First-principles data

Compound; Symmetry; System; Theory; Remark; Result
Ba3Nb2TiO9; P-3m1; -; r²SCAN; -; calculated bandgap 0.00 eV
GeSi₈C; Imm2, No. 44; -; r²SCAN; -; average DOS within approximately ±0.4 eV of the Fermi level 0.043 states/eV per atom
MgV₂Ga₄; I4/mmm, No. 139; neutral point defect v_{Mg}, supercell of 28 atoms; vdW-DF; -; average DOS within approximately ±0.4 eV of the Fermi level 0.583 states/eV per atom
Sr₂AgAl (010) surface; P2₁/m, No. 11; film thickness 9.3 Å; HSE06; -; vacuum work function 2.83 eV
Al5B2N7; R3m; -; HSE06; doubtful: it includes the strain energy of another functional's geometry; ΔHf -1.16 eV atom⁻¹
CrRu2; P63/mmc; (10-10) surface, 7.1 Å film; LDA; -; vacuum work function 4.32 eV
Cs2MoOF5; I4mm; (100) surface, 9.7 Å film; HSE06; -; calculated bandgap 3.08 eV
RbTlIn₂Cl₄; P2/m, No. 10; -; PBEsol; -; Debye temperature from elastic constants 134.0 K
GaAl₄As₃Sb₂; I4̄m2, No. 119; -; r²SCAN-L; -; electron band mass 0.14 m_e
Ni₃Si (100) surface; I4/mmm, No. 139; film thickness 8.7 Å; LDA; -; vacuum work function 4.84 eV
Ta₂S; P4/nmm, No. 129; -; r²SCAN+D3(BJ); -; "length of lattice vector a 3.307 Å; c-axis length 9.184 Å; volumetric mass density 13.03 g cm⁻³; average nearest-neighbor distance ⟨dNN⟩ 2.578 Å; average bond length from S to its 5 closest atoms 2.558 Å"
Pd₅AuAl₆; P2/m, No. 10; -; r²SCAN+SOC; -; average DOS within approximately ±0.4 eV of the Fermi level 0.276 states/eV per atom
Ba₆Ni₅O₁₅; R32, No. 155; point defect Ca_{Ba} (8-fold site), substitution level 1/6; r²SCAN; -; "net magnetic moment of the simulation cell (spin only) 2.001 μB; maximum spin magnetic moment on a single atom 1.616 μB"
Au₃SnSb₂ (100) surface; I4/mmm, No. 139; film thickness 6.0 Å; r²SCAN+SOC; -; vacuum work function 4.61 eV
Y₂AgCu₄Ga₃; P4̄m2, No. 115; neutral point defect V_{Y}, supercell of 30 atoms; r²SCAN; -; average DOS within approximately ±0.4 eV of the Fermi level 0.486 states/eV per atom
MgRuIn₂ (010) surface; Cmcm, No. 63; film thickness 10.5 Å; HSE06; -; vacuum work function 3.03 eV
CsRbTeCl₄Br₂; I4̄m2, No. 119; -; HSE06; -; calculated bandgap 3.03 eV
MoCo3Si5; P3m1; (11-20) surface, 5.7 Å film; PBEsol; -; surface energy per unit area 2.25 J/m²
eulytine (Bi₄Si₃O₁₂); -; point defect Zr_{Bi}, substitution level 1/8; PBEsol; -; substitution energy E_sub -3.08 eV
Ba₈Cu₅AuZn₂; Fmm2, No. 42; -; LDA; -; calculated bandgap 0.00 eV
ordered InAs₀.₂₅Sb₀.₇₅ (010) surface; C2/m, No. 12; film thickness 4.2 Å; LDA; -; vacuum work function 4.81 eV
Sc₅Ga₂N₇; C2/m, No. 12; -; TASK; -; hole effective mass (harmonic mean over directions) 0.444 m_e
TiCrAl₆; P4/mmm, No. 123; -; r²SCAN; -; "average DOS within approximately ±0.4 eV of the Fermi level 0.366 states/eV per atom; degree of spin polarisation around EF -24.70 %; maximum spin magnetic moment on a single atom 2.798 μB"
Bi2Sb4S4Te5; Cm; sheet, 2 layers; PBEsol+D3; -; electron band mass 0.12 m_e